Computed values

BaSe3 (barium triselenide) in Cmcm, (001)-oriented surface, 11.7 Å film | LDA | EA: 4.2 eV
ZrPS(100) surface in P4/nmm, 7.1 Å film | mBEEF | EA: 4.6 eV
ordered W0.5Mo0.5S1.5Te0.5 in Pm, two-dimensional crystal, 2 layers | LDA | EA: 4.8 eV
In2AlPSb2(100) surface in I-4m2, 8.8 Å film | vdW-DF3-opt2 | EA: 4.2 eV
AgMnBr3(110) surface in C2/m, 11.5 Å film | PBEsol | EA: 4.5 eV
ordered Sr0.5Ca0.5CuP(11-20) surface in P-3m1, 4.0 Å film | r2SCAN | EA: 2.4 eV
Y2Ti2O5S2 in I4/mmm, (101) surface, 7.4 Å film | EV93 | EA: 3.1 eV
Bi3InS6(010) surface in P2_1/m, 4.0 Å film | HSEsol | EA: 4.0 eV
CdHg4ZnS6(010) surface in Cm, 6.1 Å film | LDA | EA: 4.7 eV
Sb2Te3 (antimony(III) telluride) in P-3m1, two-dimensional crystal, 2 layers | SCAN+rVV10 | EA: 4.4 eV
Ca2SnTe3 in P-3m1, (10-10) surface, 11.6 Å film | r2SCAN+SOC | EA: 2.7 eV
ordered WSe1.5Te0.5, sulfur-for-selenium substitution (SSe) (site 1 of 3) in a sheet, 16.7% S | HSE03 (remark: doubtful) | EA: 5.2 eV
Sr2Sn, (001) film, about 10 Å thick, with Ba for the outermost Sr | HISS | EA: 1.9 eV
Ag2HgGeTe4(100) surface in I-42m, 9.5 Å film | HSE12s | EA: 5.1 eV
GeAsSe in C2/m, sheet, 3 layers | HISS | EA: 4.0 eV
SrZrO3 (SZO) in C2/c, (001)-oriented surface, 11.1 Å film | PBEsol | EA: 1.8 eV
Sb2Se3 (antimony triselenide) in P2_1/m, (010)-oriented surface, 8.0 Å film | SOGGA | EA: 3.9 eV [measured: Sb2Se3 (Pnma): electron affinity 4.15 eV]
PbO2, (010) film, about 15 Å thick | HSE06 | EA: 7.5 eV
Tl2Cu2GeTe4(110) surface in Fmm2, 8.3 Å film | r2SCAN | EA: 4.1 eV
CsH2N, (110) film, about 10 Å thick (on the ordered crystal's own axes) | HSE06 | EA: 0.8 eV
perovskite yttrium chromite(001) surface, 7.8 Å film | r2SCAN (remark: not the ground state) | EA: 3.3 eV
InCrO3(10-11) surface in R-3, 8.6 Å film | HISS | EA: 4.0 eV
Ag2AuGaF6 in C2/m, (010) surface, 4.3 Å film | r2SCAN | EA: 4.4 eV
Rb3Mn2Br7(001) surface in I4/mmm, 13.6 Å film | PBEsol (remark: not the ground state) | EA: 3.1 eV